Simulation summary

* Si(100)-(2×1):H with one H on each dimer atom, etch step (*Ge)2(*SiH)SiF + HF(g) → (*Ge)(*SiH)SiF2 + *GeH (HF breaking the Si-Ge back bond; Ge in place of two of the site's Si neighbours), 1.18 nm² surface cell: rev-vdW-DF2//r2SCAN+rVV10 (remark: r2SCAN+rVV10 missed its lab check on barriers) activation barrier (from the adsorbed state) 1.42 eV, transition-state energy (relative to the separated reactants) 1.09 eV, reverse barrier 1.72 eV
* wurtzite AlN in P63mc, interstitial N, charge +3: r²SCAN (remark: such values missed their lab check) initial-state N 1s binding-energy shift from the perfect crystal (one atom 0.0 Å from the defect's centre) 7.72 eV, initial-state N 1s binding-energy shift from the perfect crystal (one atom 1.1 Å from the defect's centre) 7.60 eV, initial-state N 1s binding-energy shift from the perfect crystal (mean over 2 atoms 2.6 Å from the defect's centre) 1.58 eV, initial-state N 1s binding-energy shift from the perfect crystal (mean over 2 atoms 2.7 Å from the defect's centre) 1.73 eV, initial-state N 1s binding-energy shift from the perfect crystal (one atom 3.2 Å from the defect's centre, the lower in value of 2 sorts there) 1.37 eV, initial-state N 1s binding-energy shift from the perfect crystal (mean over 2 atoms 3.2 Å from the defect's centre, the higher in value of 2 sorts there) 1.59 eV